Calculated properties

DFT (r2SCAN) gives Sr3Ag2 (P4/mbm) a bare intraband plasma frequency ħω_p of 2.64 eV, an unscreened plasma energy (minimum over polarisation directions) of 2.51 eV, a lowest bulk plasmon energy of 4.27 eV, an extent of the optically clear region above the plasmon energy of 0.00 eV, a localised surface plasmon Q factor (−ε1/ε2) for 633 nm light of 1.0 and a solar-weighted absorptance of an optically thick sample of 32 %.

DFT (r2SCAN) predicts that LiCa2Al (Fm-3m) has a bare intraband plasma frequency ħω_p of 2.76 eV, a lowest bulk plasmon energy of 9.70 eV, a solar-weighted absorptance of an optically thick sample of 45 %, a daylight transmission at 10 nm thickness of 39 % and an absorptive part ε2 of the interband dielectric function averaged from 800 to 2500 nm of 32.

DFT (r2SCAN) predicts that SrPdCuGa2 (P4/nmm) has a bare intraband plasma frequency ħω_p of 5.10 eV, an unscreened plasma energy (minimum over polarisation directions) of 4.22 eV, a lowest bulk plasmon energy of 11.95 eV, a localised surface plasmon Q factor (−ε1/ε2) for 633 nm light of 1.2, a solar-weighted absorptance of an optically thick sample of 29 % and a daylight transmission at 10 nm thickness of 36 %.

DFT (r2SCAN) predicts that AlGaCuZr (Pmmm, no. 47) has a bare intraband plasma frequency ħω_p of 4.95 eV, an unscreened plasma energy (minimum over polarisation directions) of 4.58 eV, a lowest bulk plasmon energy of 15.92 eV, a solar-weighted absorptance of an optically thick sample of 47 %, a daylight transmission at 10 nm thickness of 27 % and a spectral extent of optical hyperbolicity of 0.00 eV.

DFT (r2SCAN) gives Zr5Ir3 (P63/mcm) a bare intraband plasma frequency ħω_p of 2.80 eV, an unscreened plasma energy (minimum over polarisation directions) of 2.03 eV, a localised surface plasmon Q factor (−ε1/ε2) for 633 nm light of 0.04, a solar-weighted absorptance of an optically thick sample of 40 %, a daylight transmission at 10 nm thickness of 19 % and an absorptive part ε2 of the interband dielectric function averaged from 800 to 2500 nm of 44.

DFT (r2SCAN) gives Mg2Al5 (C2/c) a bare intraband plasma frequency ħω_p of 8.32 eV, an unscreened plasma energy (minimum over polarisation directions) of 7.68 eV, a lowest bulk plasmon energy of 14.48 eV, a localised surface plasmon Q factor (−ε1/ε2) for 633 nm light of 2.5, a solar-weighted absorptance of an optically thick sample of 9 % and a daylight transmission at 10 nm thickness of 11 %.

DFT (r2SCAN) predicts that Rh₂MnV (P4/mmm, no. 123) has a bare intraband plasma frequency ħω_p of 5.30 eV, an unscreened plasma energy (minimum over polarisation directions) of 4.93 eV, a lowest bulk plasmon energy of 10.99 eV, a solar-weighted absorptance of an optically thick sample of 36 %, a daylight transmission at 10 nm thickness of 11 % and a spectral extent of optical hyperbolicity of 0.00 eV.

DFT (r2SCAN) gives SrIrPdGaSn (P4/nmm) a bare intraband plasma frequency ħω_p of 4.22 eV, an unscreened plasma energy (minimum over polarisation directions) of 3.50 eV, a lowest bulk plasmon energy of 12.71 eV, a localised surface plasmon Q factor (−ε1/ε2) for 633 nm light of 0.36, a solar-weighted absorptance of an optically thick sample of 37 % and a daylight transmission at 10 nm thickness of 33 %.

DFT (r2SCAN) predicts that Ir2ZnIn4 (R-3m) has a bare intraband plasma frequency ħω_p of 4.99 eV, an unscreened plasma energy (minimum over polarisation directions) of 4.48 eV, a lowest bulk plasmon energy of 13.36 eV, a localised surface plasmon Q factor (−ε1/ε2) for 633 nm light of 0.34, a solar-weighted absorptance of an optically thick sample of 38 % and a daylight transmission at 10 nm thickness of 30 %.

DFT (r2SCAN) gives Bi₂PdNiSr (P2₁/m, no. 11) a bare intraband plasma frequency ħω_p of 3.81 eV, an unscreened plasma energy (minimum over polarisation directions) of 2.69 eV, a lowest bulk plasmon energy of 13.15 eV, a localised surface plasmon Q factor (−ε1/ε2) for 633 nm light of 0.57, a solar-weighted absorptance of an optically thick sample of 41 % and a daylight transmission at 10 nm thickness of 52 %.

DFT (r2SCAN) gives Ru₂CoTa (P4/mmm, no. 123) a bare intraband plasma frequency ħω_p of 5.35 eV, a lowest bulk plasmon energy of 10.67 eV, a solar-weighted absorptance of an optically thick sample of 35 %, a daylight transmission at 10 nm thickness of 13 % and an absorptive part ε2 of the interband dielectric function averaged from 800 to 2500 nm of 52.

DFT (r2SCAN) predicts that Ga₄CoSc (Cmcm, no. 63) has a bare intraband plasma frequency ħω_p of 4.40 eV, an unscreened plasma energy (minimum over polarisation directions) of 2.99 eV, a lowest bulk plasmon energy of 14.85 eV, a solar-weighted absorptance of an optically thick sample of 39 %, a daylight transmission at 10 nm thickness of 16 % and a spectral extent of optical hyperbolicity of 0.00 eV.

DFT (r2SCAN) predicts that CaAg2Au (Cmcm) has a bare intraband plasma frequency ħω_p of 4.77 eV, an unscreened plasma energy (minimum over polarisation directions) of 3.57 eV, a lowest bulk plasmon energy of 7.88 eV, a localised surface plasmon Q factor (−ε1/ε2) for 633 nm light of 0.78, a solar-weighted absorptance of an optically thick sample of 30 % and a daylight transmission at 10 nm thickness of 31 %.

DFT (r2SCAN) predicts that RuTiP (Pnma, no. 62) has a bare intraband plasma frequency ħω_p of 2.68 eV, an unscreened plasma energy (minimum over polarisation directions) of 2.44 eV, a lowest bulk plasmon energy of 7.70 eV, a solar-weighted absorptance of an optically thick sample of 45 %, a daylight transmission at 10 nm thickness of 18 % and a spectral extent of optical hyperbolicity of 0.00 eV.

DFT (r2SCAN) predicts that Al₂In₃Ba₃ (Cmcm, no. 63) has a bare intraband plasma frequency ħω_p of 2.13 eV, an unscreened plasma energy (minimum over polarisation directions) of 1.68 eV, a lowest bulk plasmon energy of 10.39 eV, a solar-weighted absorptance of an optically thick sample of 46 %, a daylight transmission at 10 nm thickness of 20 % and a spectral extent of optical hyperbolicity of 0.00 eV.

DFT (r2SCAN) predicts that Pd₄ZrSc₂Ge₄ (Immm, no. 71) has a bare intraband plasma frequency ħω_p of 3.07 eV, an unscreened plasma energy (minimum over polarisation directions) of 2.50 eV, a lowest bulk plasmon energy of 16.28 eV, a solar-weighted absorptance of an optically thick sample of 47 %, a daylight transmission at 10 nm thickness of 24 % and a spectral extent of optical hyperbolicity of 0.00 eV.

DFT (r2SCAN) gives Zn₉LaSr₂ (R3̄m, no. 166) a bare intraband plasma frequency ħω_p of 4.25 eV, an unscreened plasma energy (minimum over polarisation directions) of 3.80 eV, a lowest bulk plasmon energy of 11.53 eV, a localised surface plasmon Q factor (−ε1/ε2) for 633 nm light of 1.0, a solar-weighted absorptance of an optically thick sample of 30 % and a daylight transmission at 10 nm thickness of 30 %.

DFT (r2SCAN) gives Th2CoNi (P21/m) a bare intraband plasma frequency ħω_p of 4.82 eV, an unscreened plasma energy (minimum over polarisation directions) of 3.92 eV, a lowest bulk plasmon energy of 13.83 eV, a localised surface plasmon Q factor (−ε1/ε2) for 633 nm light of 0.09, a solar-weighted absorptance of an optically thick sample of 37 % and a daylight transmission at 10 nm thickness of 16 %.

DFT (r2SCAN) predicts that SnZn₃Ba₂ (Fmmm, no. 69) has a bare intraband plasma frequency ħω_p of 2.42 eV, an unscreened plasma energy (minimum over polarisation directions) of 1.72 eV, a lowest bulk plasmon energy of 9.73 eV, a localised surface plasmon Q factor (−ε1/ε2) for 633 nm light of 0.49, a solar-weighted absorptance of an optically thick sample of 48 % and a daylight transmission at 10 nm thickness of 49 %.

DFT (r2SCAN) predicts that GaPt₆La₂Si (Pmmn, no. 59) has a bare intraband plasma frequency ħω_p of 3.54 eV, an unscreened plasma energy (minimum over polarisation directions) of 3.20 eV, a lowest bulk plasmon energy of 12.12 eV, a localised surface plasmon Q factor (−ε1/ε2) for 633 nm light of 0.06, a solar-weighted absorptance of an optically thick sample of 42 % and a daylight transmission at 10 nm thickness of 26 %.

DFT (r2SCAN) predicts that Mg₂Y (Fd3̄m, no. 227) has a bare intraband plasma frequency ħω_p of 3.80 eV, a lowest bulk plasmon energy of 4.45 eV, an extent of the optically clear region above the plasmon energy of 0.00 eV, a localised surface plasmon Q factor (−ε1/ε2) for 633 nm light of 0.23, a solar-weighted absorptance of an optically thick sample of 35 % and a daylight transmission at 10 nm thickness of 36 %.

DFT (r2SCAN) predicts that Y₈P₄Se₃S (R3̄m, no. 166) has a bare intraband plasma frequency ħω_p of 4.45 eV, an unscreened plasma energy (minimum over polarisation directions) of 3.77 eV, a lowest bulk plasmon energy of 1.82 eV, an extent of the optically clear region above the plasmon energy of 0.44 eV, a solar-weighted absorptance of an optically thick sample of 54 % and a daylight transmission at 10 nm thickness of 80 %.

DFT (r2SCAN) gives Al₄Au₂Hf₃ (C2/m, no. 12) a bare intraband plasma frequency ħω_p of 3.60 eV, an unscreened plasma energy (minimum over polarisation directions) of 2.80 eV, a lowest bulk plasmon energy of 15.60 eV, a solar-weighted absorptance of an optically thick sample of 46 %, a daylight transmission at 10 nm thickness of 25 % and a spectral extent of optical hyperbolicity of 0.00 eV.

DFT (r2SCAN) gives Zn₄PtPd₁₅ (P4/mmm, no. 123) a bare intraband plasma frequency ħω_p of 4.62 eV, an unscreened plasma energy (minimum over polarisation directions) of 4.13 eV, a localised surface plasmon Q factor (−ε1/ε2) for 633 nm light of 0.67, a solar-weighted absorptance of an optically thick sample of 29 %, a daylight transmission at 10 nm thickness of 25 % and a spectral extent of optical hyperbolicity of 0.00 eV.

DFT (r2SCAN) gives Ag₅Se₂S (Imm2, no. 44) a bare intraband plasma frequency ħω_p of 2.69 eV, an unscreened plasma energy (minimum over polarisation directions) of 2.56 eV, a lowest bulk plasmon energy of 1.28 eV, an extent of the optically clear region above the plasmon energy of 0.00 eV, a solar-weighted absorptance of an optically thick sample of 70 % and a daylight transmission at 10 nm thickness of 60 %.

DFT (r2SCAN) gives GaMn₃Cr₂ (P4/mmm, no. 123) a bare intraband plasma frequency ħω_p of 4.12 eV, an unscreened plasma energy (minimum over polarisation directions) of 2.62 eV, a lowest bulk plasmon energy of 15.16 eV, a solar-weighted absorptance of an optically thick sample of 46 %, a daylight transmission at 10 nm thickness of 32 % and a spectral extent of optical hyperbolicity of 0.00 eV.

DFT (r2SCAN) predicts that In₄RuBa (Pmma, no. 51) has a bare intraband plasma frequency ħω_p of 3.43 eV, an unscreened plasma energy (minimum over polarisation directions) of 2.63 eV, a lowest bulk plasmon energy of 11.54 eV, a solar-weighted absorptance of an optically thick sample of 45 %, a daylight transmission at 10 nm thickness of 24 % and a spectral extent of optical hyperbolicity of 0.00 eV.

DFT (r2SCAN) gives BiPd₄Mg₂Sb (R3̄m, no. 166) a bare intraband plasma frequency ħω_p of 5.37 eV, a lowest bulk plasmon energy of 15.44 eV, a solar-weighted absorptance of an optically thick sample of 43 %, a daylight transmission at 10 nm thickness of 25 %, a spectral extent of optical hyperbolicity of 0.00 eV and an absorptive part ε2 of the interband dielectric function averaged from 800 to 2500 nm of 20.

DFT (r2SCAN) gives Mg3Zr4 (P63/m) a bare intraband plasma frequency ħω_p of 2.11 eV, an unscreened plasma energy (minimum over polarisation directions) of 1.79 eV, a lowest bulk plasmon energy of 13.81 eV, a localised surface plasmon Q factor (−ε1/ε2) for 633 nm light of 0.01, a solar-weighted absorptance of an optically thick sample of 39 % and a daylight transmission at 10 nm thickness of 19 %.

r2SCAN+rVV10 predicts that Sn₂Sr₆NSe (Fm3̄m, no. 225) has a bare intraband plasma frequency ħω_p of 2.16 eV, a lowest bulk plasmon energy of 5.29 eV, a solar-weighted absorptance of an optically thick sample of 69 %, a daylight transmission at 10 nm thickness of 42 % and an absorptive part ε2 of the interband dielectric function averaged from 800 to 2500 nm of 2.9.

DFT (r2SCAN) gives In₃RuSc₃Ge₂ (P6̄2m, no. 189) a bare intraband plasma frequency ħω_p of 2.27 eV, an unscreened plasma energy (minimum over polarisation directions) of 2.10 eV, a lowest bulk plasmon energy of 14.16 eV, a solar-weighted absorptance of an optically thick sample of 50 %, a daylight transmission at 10 nm thickness of 19 % and a spectral extent of optical hyperbolicity of 0.00 eV.

DFT (r2SCAN) gives ZrZnIn (C2/m) a bare intraband plasma frequency ħω_p of 3.89 eV, an unscreened plasma energy (minimum over polarisation directions) of 3.25 eV, a lowest bulk plasmon energy of 14.07 eV, a solar-weighted absorptance of an optically thick sample of 48 %, a daylight transmission at 10 nm thickness of 29 % and a spectral extent of optical hyperbolicity of 0.00 eV.